Compound, Space group, Case, Theory, Result
SiC (silicon carbide), P63mc, "B_Si at the Si core of the basal-plane 90° Shockley partial dislocation, 4H polytype, Burgers vector 1/3⟨1-100⟩, line along ⟨11-20⟩, glide plane (0001), core structure: glide set, with the single-period reconstruction, one defect per 12.3 Å of line", DFT-r2SCAN, "nearest-neighbour distance of B in the bulk, charge state -1 1.76 Å; Löwdin partial charge of B in the bulk for the -1 charge state 0.10 e"
GaSb (gallium antimonide), F-43m, "substitutional B on the Ga site at the Sb-core 90° Shockley partial, Burgers vector 1/6⟨112⟩, line along ⟨110⟩, glide plane (111), core structure: glide set, with the double-period reconstruction, one defect per 17.3 Å of line", DFT-r2SCAN, "nearest-neighbor distance of B at the dislocation core, charge state 0 2.33 Å; Loewdin partial charge of the boron atom at the dislocation core, for overall defect charge 0 -0.64 e; lowest-energy site to core center distance (q = 0) 4.8 Å; excess Voronoi cell volume in the defect-free core at its preferred segregation site (charge state 0) -3.4 %"